At the DD-PBE0 on HSE06 geometries level, Cl on O's site next to interstitial O in alpha-Al2O3 in R-3c (charge 0, spin 1/2, about C1 symmetry, nucleus: Al with 7 O at 1.87 to 2.18 Å, 1.95 Å from the atom with the most spin) (remark: this charge is never the stable one) shows an aluminum-27 nuclear quadrupole coupling eQV_zz/h of 2.94 MHz and a N↑ − N↓ in the atom's Voronoi cell of -0.009 electrons.